InGaZnO4 [P2/m], Si on Ga's site next to a vacancy of Ga, with its cations ordered, net spin 1 μB at charge -1 and 0 μB at charge -2, in a metastable form at charge -1 by r2SCAN meta-GGA (remark: one charge is never the lowest (negative U)) → mass-weighted displacement ΔQ between the charge states (-1/-2) 1.53 amu^½ Å, largest displacement of an atom between the charge states (-1/-2) 0.08 Å